Simulation summary

TiWTa2Ge4Si4 [C222] was studied in r2SCAN, where its W–neighbour distance averaged over the 14 closest atoms equals 2.908 Å.